beta-Si3N4 (P63/m), C on Si's site, charge -1, spin 1/2, about C1 symmetry, nucleus: Si with 4 N at 1.72 to 1.75 Å, 2.72 Å from the atom with the most spin by DFT-HSE06 (remark: this charge is never the stable one; the isotropic part lacks core polarization) → isotropic ²⁹Si hyperfine coupling a -48.1 MHz, axial ²⁹Si hyperfine coupling b (A∥ = a + 2b) -2.37 MHz
aqueous reaction H3PO4 + Ge(OH)3(NHGe(OH)3) → P(O)(OH)2(OGe(OH)3) + Ge(OH)3(NH2), undissociated solutes at 1 mol L⁻¹ in pure water, no explicit solvent molecules by LC-ωPBE-D3(BJ)/SMD//B3LYP-D4 (remark: checked against only a few measurements) → Gibbs energy of reaction at 25 °C -14.2 kJ/mol